compound; symmetry; method; remark; result
Zn2Cd2CaTe5; Imm2; r2SCAN+D3(BJ)-ATM+SOC; doubtful: it includes the strain energy of another functional's geometry; formation energy -0.71 eV per atom
VLi3Se2Te2; Cmm2; GAM; without LO-TO splitting; highest zone-center phonon frequency 390 cm⁻¹